DFT results

[r2SCAN meta-GGA] (110) PtRhW surface in I4mm, #107, thickness t = 7.8 Å: mean distance to the nearest neighbour = 2.612 Å, distance between the film's outermost nuclei = 5.866 Å, shortest distance between two atoms = 2.542 Å
[DFT (PBEsol)] (110) CdAg₂GeSe₂Te₂ surface in Fmm2, #42, thickness t = 9.2 Å: mean distance to the nearest neighbour = 2.525 Å, distance between the film's outermost nuclei = 9.511 Å, shortest distance between two atoms = 2.355 Å
[r2SCAN+D3(BJ)] Mo₂WTa₂S₁₀ in Cm, #8, ultrathin sheet, 2-layer slab: mean distance to the nearest neighbour = 2.414 Å, height between the outermost atoms = 9.186 Å, mean spacing of the layers = 6.056 Å
[r2SCAN+rVV10] PbGeI₄ in C2/m, #12, ultrathin sheet, thickness 1 layer: mean distance to the nearest neighbour = 3.061 Å, height between the outermost atoms = 3.719 Å, lattice constant a = 4.365 Å, lattice constant b = 7.687 Å
[r2SCAN meta-GGA] (010) HgBa₂AsSb surface in P2₁/m, #11, thickness t = 4.7 Å: mean distance to the nearest neighbour = 2.772 Å, distance between the film's outermost nuclei = 2.688 Å, shortest distance between two atoms = 2.476 Å
[DFT (PBEsol)] (100) Sb₅Se₅S₂ surface in C2/m, #12, thickness t = 19.7 Å: mean distance to the nearest neighbour = 2.672 Å, distance between the film's outermost nuclei = 17.77 Å, shortest distance between two atoms = 2.555 Å
[r2SCAN meta-GGA] CuInSn in P42/mmc, (101) surface, 3.6 Å film: mean distance to the nearest neighbour = 2.686 Å, distance between the film's outermost nuclei = 1.754 Å, shortest distance between two atoms = 2.660 Å
[r2SCAN meta-GGA] (001) VTi₄N₄ surface in I4/m, #87, thickness t = 6.3 Å: mean distance to the nearest neighbour = 2.016 Å, distance between the film's outermost nuclei = 4.410 Å, shortest distance between two atoms = 1.992 Å
[r2SCAN meta-GGA] Hf3Si in I-4, (110) surface, 7.6 Å film: mean distance to the nearest neighbour = 2.724 Å, distance between the film's outermost nuclei = 5.699 Å, shortest distance between two atoms = 2.639 Å
[HSE06 hybrid DFT] (110) AlGaSb₂ surface in I-42d, #122, thickness t = 13.0 Å: mean distance to the nearest neighbour = 2.651 Å, distance between the film's outermost nuclei = 11.44 Å, shortest distance between two atoms = 2.631 Å
[r2SCAN meta-GGA] (110) β-cristobalite-type germanium oxide surface in I-42d, #122, thickness t = 7.2 Å: mean distance to the nearest neighbour = 1.708 Å, distance between the film's outermost nuclei = 6.741 Å, shortest distance between two atoms = 1.628 Å
[DFT (PBEsol)] (11-20) TbCsS₂ surface in R-3m, #166, thickness t = 6.1 Å: mean distance to the nearest neighbour = 2.842 Å, distance between the film's outermost nuclei = 4.815 Å, shortest distance between two atoms = 2.588 Å
[r2SCAN meta-GGA] (001) W₆V₅Ti surface in Immm, #71, thickness t = 13.0 Å: mean distance to the nearest neighbour = 2.621 Å, distance between the film's outermost nuclei = 10.86 Å, shortest distance between two atoms = 2.582 Å
[r2SCAN meta-GGA] (100) FeTi₄ surface in I4/m, #87, thickness t = 10.6 Å: mean distance to the nearest neighbour = 2.484 Å, distance between the film's outermost nuclei = 9.618 Å, shortest distance between two atoms = 2.390 Å
[r2SCAN meta-GGA] (110) YMg₂Sr surface in P4/mmm, #123, thickness t = 11.1 Å: mean distance to the nearest neighbour = 3.309 Å, distance between the film's outermost nuclei = 9.108 Å, shortest distance between two atoms = 3.152 Å
[r2SCAN meta-GGA] Mg6Sn5Bi in Immm, (001) surface, 14.5 Å film (remark: doubtful: the cells may differ in a second way, such as a distortion that only some of them made, so their differences needn't come from the stated change): mean distance to the nearest neighbour = 3.052 Å, distance between the film's outermost nuclei = 12.38 Å, shortest distance between two atoms = 2.963 Å
[r2SCAN meta-GGA] CuPd6AuSn4 in P-3m1, (10-10) surface, 7.8 Å film: mean distance to the nearest neighbour = 2.674 Å, distance between the film's outermost nuclei = 6.874 Å, shortest distance between two atoms = 2.616 Å
[HSE06 hybrid DFT] Cu2InAlS2Se2 in C2, (100) surface, 8.3 Å film: mean distance to the nearest neighbour = 2.344 Å, distance between the film's outermost nuclei = 8.322 Å, shortest distance between two atoms = 2.213 Å
[r2SCAN meta-GGA] (100) ZrPdAs₂ surface in P4/nmm, #129, thickness t = 3.9 Å: mean distance to the nearest neighbour = 2.566 Å, distance between the film's outermost nuclei = 2.603 Å, shortest distance between two atoms = 2.512 Å
[DFT (PBEsol)] K2NaNbO4 in I-4, (100) surface, 11.4 Å film: mean distance to the nearest neighbour = 2.085 Å, distance between the film's outermost nuclei = 9.890 Å, shortest distance between two atoms = 1.840 Å
[r2SCAN meta-GGA] Mg2Ag3In in P-3m1, (10-10) surface, 4.1 Å film: mean distance to the nearest neighbour = 2.742 Å, distance between the film's outermost nuclei = 2.681 Å, shortest distance between two atoms = 2.672 Å
[r2SCAN meta-GGA] (11-20) Ta₃TiC₂Sn₂ surface in P3m1, #156, thickness t = 4.8 Å: mean distance to the nearest neighbour = 2.285 Å, distance between the film's outermost nuclei = 4.045 Å, shortest distance between two atoms = 2.038 Å
[DFT (PBEsol)] ZnPdLa₃, thin film exposing the (110) face, around 10 Å in thickness, indices relative to the ordered structure's axes, outermost La exchanged for Nd: mean distance to the nearest neighbour = 2.846 Å, height between the outermost atoms = 8.775 Å, distance from a replaced site to the nearest atom of the rest of the film = 2.964 Å
[r2SCAN meta-GGA] (010) Ga₃Ni₂Ca₃ surface in C2/m, #12, thickness t = 10.2 Å: mean distance to the nearest neighbour = 2.599 Å, distance between the film's outermost nuclei = 8.193 Å, shortest distance between two atoms = 2.316 Å
[r2SCAN meta-GGA] (010) CoIr surface in Pnma, #62, thickness t = 8.4 Å: mean distance to the nearest neighbour = 2.542 Å, distance between the film's outermost nuclei = 6.280 Å, shortest distance between two atoms = 2.538 Å
[DFT (PBEsol)] (110) BiPdGd surface in F-43m, #216, thickness t = 11.8 Å: mean distance to the nearest neighbour = 2.810 Å, distance between the film's outermost nuclei = 9.731 Å, shortest distance between two atoms = 2.699 Å
[r2SCAN meta-GGA] RhTeS2 in R-3m, (11-20) surface, 8.8 Å film: mean distance to the nearest neighbour = 2.395 Å, distance between the film's outermost nuclei = 7.064 Å, shortest distance between two atoms = 2.232 Å
[DFT (PBEsol)] (001) Zn₂NiPt₆ surface in Fmmm, #69, thickness t = 11.7 Å: mean distance to the nearest neighbour = 2.606 Å, distance between the film's outermost nuclei = 9.862 Å, shortest distance between two atoms = 2.588 Å
[r2SCAN meta-GGA] (10-11) In₆Ag₇ surface in R-3m, #166, thickness t = 14.4 Å: mean distance to the nearest neighbour = 2.842 Å, distance between the film's outermost nuclei = 14.20 Å, shortest distance between two atoms = 2.710 Å
[r2SCAN meta-GGA] (101) ZrMg surface in P4/nmm, #129, thickness t = 8.7 Å: mean distance to the nearest neighbour = 3.036 Å, distance between the film's outermost nuclei = 7.311 Å, shortest distance between two atoms = 2.969 Å
[HSE06 hybrid DFT] (100) AuRbSe surface in Cmcm, #63, thickness t = 6.8 Å: mean distance to the nearest neighbour = 2.763 Å, distance between the film's outermost nuclei = 3.713 Å, shortest distance between two atoms = 2.442 Å
[DFT (PBEsol)] (110) NiLa₂ surface in C2/m, #12, thickness t = 10.5 Å: mean distance to the nearest neighbour = 2.634 Å, distance between the film's outermost nuclei = 9.744 Å, shortest distance between two atoms = 2.520 Å